DFT results

Mg2AuCu intermetallic (Fm-3m, No. 225); HSEsol+SOC; density of states within about 0.2 eV of the Fermi level: 0.238 states/eV per atom; mean Fermi velocity: 13.51 10⁵ m/s
BeCu2SnSe4 (beryllium copper tin selenide) (I-4, No. 82); r2SCAN+SOC; hole mass (harmonic mean over directions): 0.215 m_e
GaAl2P3 (Imm2); r²SCAN; volume: 20.4 Å³ per atom
In5AlAs2Sb4 (P3m1, No. 156); GGA-PBEsol; elastic constant C44: 20.33 GPa; Poisson's ratio (Hill average): 0.297; Vickers hardness (empirical estimate): 3.397 GPa; longitudinal speed of sound in a polycrystal: 3.783 km/s; transverse speed of sound in a polycrystal: 2.034 km/s; elastic Debye temperature: 214.1 K
Sc3Pt2Zn intermetallic (P4/mmm, No. 123); HSE06; elastic constant C44: 61.88 GPa; Poisson's ratio (Hill average): 0.288; longitudinal speed of sound in a polycrystal: 4.562 km/s; transverse speed of sound in a polycrystal: 2.491 km/s; elastic Debye temperature: 315.1 K
LaThSe4Cl4 (C2, No. 5); rVV10; energy of formation: -1.70 eV per atom
Ba2InAuAs2 (barium indium gold arsenide) (P-6m2, No. 187); GGA-PBEsol; energy of formation: -0.75 eV per atom
Ba2Cd3AuGe4 (barium cadmium gold germanide) (C222, No. 21); r²SCAN; energy of formation: -0.46 eV per atom